monoclinic HfO2 (P21/c), C on O's site next to interstitial H, charge +3, at a 3-fold site of O, C1 symmetry, local vibrational mode: the highest of 5, mainly a stretch of C-H
functional: r2SCAN
Δω_harm (H→D at the defect): -850.3 cm^-1
harmonic H/D frequency ratio with the defect's H replaced by D: 1.366
¹²C→¹³C isotope shift of the harmonic frequency for the defect's C atom: -8.3 cm^-1

quartz (silicon(IV) oxide) (P3₂21, No. 154), complex formed by hydrogen in an interstitial position and a carbon-for-silicon substitution, charge +1, C1 symmetry, local vibrational mode: the 2nd highest of 6
functional: r2SCAN
remark: its lab check passed, but had no case like this
¹²C→¹³C isotope shift of the harmonic frequency for the defect's C atom: -39.8 cm^-1
¹⁶O → ¹⁸O isotope shift of the harmonic frequency for an O atom 1.27 Å from the defect C atom: -14.8 cm^-1

4H-carborundum (P6₃mc, No. 186), complex formed by a carbon-on-silicon antisite defect and an aluminum-for-silicon substitution, 4H polytype, charge -1, C1 symmetry, local vibrational mode: the highest of 3, mostly of atoms other than the defect's C, in a phonon gap
functional: r2SCAN
remark: its lab check passed, but had no case like this
¹²C→¹³C isotope shift of the harmonic frequency for the defect's C atom: -1.6 cm^-1

Si (elemental silicon), complex formed by nitrogen in an interstitial position and substitutional arsenic, charge 0, Cs symmetry, local vibrational mode: the 3rd highest of 3
functional: r2SCAN
isotopic shift in harmonic frequency on replacing the defect's ¹⁴N with ¹⁵N: -3.0 cm^-1
Δω_harm (²⁸Si→³⁰Si, one Si at 1.80 Å from defect N): -10.4 cm^-1